Simulation summary

Within rev-vdW-DF2, the CCHCHC(CH)CHC* fragmentation step giving CCHCHCCHC* + CH* on an Ru(0001) slab is found to have a length of the breaking C-C bond at the TS of 1.93 Å, a magnitude of the imaginary frequency at the transition state in the rigid-slab approximation of 379 cm-1, a q_ads(TS), net Bader charge of -1.43 e and a ΔZPE‡ (forward) of -0.03 eV. Within rev-vdW-DF2, the reaction chain-C6* → 2 CCC* on Ir(111) (chain-C6: a chain of bare carbon atoms) is found to have a length of the breaking C-C bond at the TS of 2.20 Å, a magnitude of the imaginary frequency at the transition state in the rigid-slab approximation of 353 cm-1, a q_ads(TS), net Bader charge of -1.34 e and a ΔZPE‡ (forward) of -0.12 eV. Within rev-vdW-DF2, the reaction star-C4* → CCC* + C* on Mo(321) (star-C4: three bare carbon atoms around a fourth) is found to have a length of the breaking C-C bond at the TS of 1.87 Å, a magnitude of the imaginary frequency at the transition state in the rigid-slab approximation of 413 cm-1, a q_ads(TS), net Bader charge of -2.77 e and a ΔZPE‡ (forward) of -0.08 eV.